gallium(III) antimonide, Na_Ga center, -2 charge state, Na relaxes to an interstitial-like position next to the vacated site by r²SCAN => interatomic distance between Na and the 7th nearest of the antimony atoms neighboring it or its starting position 4.58 angstrom, Na–Sb stretching force constant for the 7th nearest Sb among the neighbors of Na and of its initial site 0.1 eV/Å²
(101)-oriented alpha-cristobalite SiO₂ with a silanol number of 4.9 OH/nm2 (all single silanols), reaction O-AlMe(OiPr)* + H2O → O-AlMe(OH)* + iPrOH (co-reactant's ligand exchange; following O-H* + AlMe2(OiPr) → O-AlMe(OiPr)* + CH4; the grafted Al is bonded to one O and one OH of the surface), in-plane supercell area of 1.63 nm² by HSE06-D3(BJ)//r²SCAN+rVV10 => post-reaction slab LUMO (vs. vacuum, any volatile product removed) -1.64 eV